Simulation summary

[GaCl(OH)(H<sub>2</sub>O)<sub>4</sub>]+ in aqueous media, octahedral, singlet by B3LYP-D4/C-PCM with no outer waters -> bond length from Ga to Cl 2.275 Å, bond length from Ga to hydroxide 1.859 Å, shortest bond length from Ga to water 2.084 Å, longest bond length from Ga to water 2.101 Å
aqueous [GaCl2(OH)(H2O)2], trigonal bipyramidal, singlet by B3LYP-D4/C-PCM with no outer waters -> bond length from Ga to Cl 2.228 Å, bond length from Ga to hydroxide 1.837 Å, shortest bond length from Ga to water 2.135 Å, longest bond length from Ga to water 2.175 Å